DFT results

- SiO2 on Si(001), Si dangling bond (backed by three Si, a model of the Pb1 centre) near the interface, 0.6 Å into the Si from interface 2, total charge 0, reaction: Si-H + H2O → Si-OH + H2: HSE06 + transition-state theory with a kT/h prefactor (remark: one path at one site in one model; not checked against measurements) base-10 logarithm of the zero-point-corrected forward rate in s⁻¹ at 125 °C -3.6, base-10 logarithm of the zero-point-corrected forward rate in s⁻¹ at 400 °C 3.4
- near-interface C dangling bond with three Si neighbours in SiO2 on the polar 4H-SiC surfaces, 0.8 Å into the 4H-SiC from interface 2, the C face, (000-1), of 4H-SiC against SiO2, total charge 0, reaction: C-H + H2O → C-OH + H2: RPBE + transition-state theory with a kT/h prefactor (remark: one path at one site in one model; not checked against measurements) base-10 logarithm of the zero-point-corrected forward rate in s⁻¹ at 125 °C -34.5, base-10 logarithm of the zero-point-corrected forward rate in s⁻¹ at 400 °C -14.9, log10(k_reverse [s⁻¹]) at 125 °C, incl. ZPE -9.6, log10(k_reverse [s⁻¹]) at 400 °C, incl. ZPE -0.2
- dangling bond on a Si atom bound to one other Si and two O atoms in the vicinity of the SiO2 interface on (110) Si0.75Ge0.25 pseudomorphic to Si, 1.4 Å into the amorphous SiO2 from interface 1, total charge 0, reaction: Si-H → bare Si + H in a nearby bond: HSE06 + transition-state theory with a kT/h prefactor (remark: one path at one site in one model; the bonds that change differ from those named; a lower spin state wasn't relaxed; this method missed its lab check) base-10 logarithm of the zero-point-corrected forward rate in s⁻¹ at 125 °C -25.8, base-10 logarithm of the zero-point-corrected forward rate in s⁻¹ at 400 °C -9.8, log10(k_reverse [s⁻¹]) at 125 °C, incl. ZPE 4.9, log10(k_reverse [s⁻¹]) at 400 °C, incl. ZPE 8.4
- O vacancy in the vicinity of the a-InGaZnO4/a-SiO2 interface, 3.3 Å into the amorphous InGaZnO4 from interface 1, total charge +2, reaction: H in the O vacancy + H on a nearby anion → the vacancy + H2: HSE06 + transition-state theory with a kT/h prefactor (remark: one path at one site in one model; not checked against measurements) base-10 logarithm of the zero-point-corrected forward rate in s⁻¹ at 125 °C -3.4, base-10 logarithm of the zero-point-corrected forward rate in s⁻¹ at 400 °C 3.5, log10(k_reverse [s⁻¹]) at 125 °C, incl. ZPE 9.7, log10(k_reverse [s⁻¹]) at 400 °C, incl. ZPE 11.2
- a Si dangling bond (backed by one Ge, one O and one Si) near the interface of HfO2/SiO2 on Si0.75Ge0.25(001) strained to Si, 0.6 Å into the Si0.75Ge0.25 from interface 1, the upper (001) face of Si0.75Ge0.25 against SiO2, total charge 0, reaction: Si-H + HF → Si-F + H2: HISS + transition-state theory with a kT/h prefactor (remark: one path at one site in one model; more than one step, with one saddle converged; not checked against measurements) base-10 logarithm of the zero-point-corrected forward rate in s⁻¹ at 125 °C 3.2, base-10 logarithm of the zero-point-corrected forward rate in s⁻¹ at 400 °C 7.4, log10(k_reverse [s⁻¹]) at 125 °C, incl. ZPE -19.0, log10(k_reverse [s⁻¹]) at 400 °C, incl. ZPE -5.7
- near-interface trivalent silicon (two Si back bonds, one O back bond), HfO2/SiO2 bilayer on Si(001), 0.5 Å into the Si from interface 4, the lower (001) face of Si against SiO2, total charge 0, reaction: Si-H + H′2 → Si-H′ + HH′: r2SCAN + transition-state theory with a kT/h prefactor (remark: one path at one site in one model; the reactants have a lower arrangement; the same calculation in HSE06 missed its lab check) base-10 logarithm of the zero-point-corrected forward rate in s⁻¹ at 125 °C -6.8, base-10 logarithm of the zero-point-corrected forward rate in s⁻¹ at 400 °C 1.5